Simulation summary

α-NiMoO4 [C2/m], +1.6% biaxial strain in the (001) plane by HISS => net moment 0.33 μB per atom